SrAgGeNbO6 (space group R3) by r²SCAN → formation energy -2.27 eV/atom
Ge3Se4 (space group P212121) by r²SCAN+rVV10 → formation energy -0.18 eV/atom
ScFeSe3 (space group Cmc2_1) by r²SCAN+rVV10 → formation energy -1.11 eV/atom
AlGeBi (space group Cc) by r²SCAN+rVV10 → formation energy 0.08 eV/atom
Ag5SbPON (space group P1) by r²SCAN+rVV10 → formation energy -0.36 eV/atom
YHg2 (space group P6/mmm) by r²SCAN → formation energy -0.49 eV/atom
CuMgV2O6 (space group Pca21) by r²SCAN+U → formation energy -2.26 eV/atom
Au2PtO5 (space group Imma), without spin polarization by r²SCAN → formation energy -0.22 eV/atom
Fe5CuN4 (space group P-4m2) by r²SCAN → formation energy 0.01 eV/atom
Mn2Y2O5 (space group Pnnm) by HSE → formation energy -2.88 eV/atom
NiSi2O5 (space group Pbam) by r²SCAN+U → formation energy -2.58 eV/atom
Fe3Si4O12 (space group P-1) by r²SCAN+U → formation energy -2.55 eV/atom